Computed values

1. Pb5S4Se in #12: DFT-PBEsol ΘD (elastic) 225.6 K
2. Zn4MgSSe4 in #119, -1% uniaxial strain along [001]: optB88-vdW strain energy Es 0.316 meV per atom, uniaxial stress (+ tensile, − compressive) -0.428 GPa
3. Ca2GeSe4 in #40: DFT-PBEsol ΔEf -1.24 eV atom⁻¹
4. Cu3Au-type Mn3Ge: DFT-HSE06 (remark: doubtful) lowest ω_opt(Γ) (< 0 if imaginary) 153.2 1/cm